DFT results

In5Al2As5P2 (space group R3m)
functional: PBEsol
min. optical phonon freq. at Γ (imag. as negative): 27.48 cm^-1
mean κ_lat (T = 300 K): 13.92 W m⁻¹ K⁻¹
κL (⊥ c, 300 K): 15.85 W m⁻¹ K⁻¹
directionally averaged lattice thermal conductivity at room temperature without isotope scattering: 13.94 W m⁻¹ K⁻¹

Hg2Zn3S5 (space group R3m), uniaxial strain ∥ [11-20]: -1%
functional: r2SCAN
min. optical phonon freq. at Γ (imag. as negative): 21.62 cm^-1

Sr2Ca2Bi2S (space group I4/mmm), -4.5% axial strain along [001] at fixed cross-section
functional: r2SCAN
min. optical phonon freq. at Γ (imag. as negative): 41.10 cm^-1

K2FeGeTe4 (space group I-42m), uniaxial strain ∥ [001]: +1%
functional: PBEsol
min. optical phonon freq. at Γ (imag. as negative): 43.58 cm^-1

TaNiSi (space group F-43m), biaxially strained by -2% in the (001) plane
functional: HSE06
min. optical phonon freq. at Γ (imag. as negative): 234.5 cm^-1

bismuth tungsten oxide (Bi2WO6) (space group Aea2), uniaxial strain ∥ [010]: -1.5%
functional: PBEsol
min. optical phonon freq. at Γ (imag. as negative): -40.67 cm^-1
average high-frequency dielectric constant: 6.379
directionally averaged long-wavelength refractive index: 2.526

MgSnP2O8 (space group C2/m)
functional: SevenNet-0 (machine-learned potential)
min. optical phonon freq. at Γ (imag. as negative): 120.6 cm^-1

MgGeBi2 (space group I-42d)
functional: vdW-DF
min. optical phonon freq. at Γ (imag. as negative): 31.83 cm^-1